formula, space group, system, functional, harmonic wavenumber [cm-1]
4H-silicon carbide, P6_3mc, "O–O complex (O_i–O_i), 4H polytype, charge -2, Cs symmetry, local vibrational mode: the only one found about its light atoms, an asymmetric C-O-Si stretch", PBEsol at r²SCAN's lattice, 1135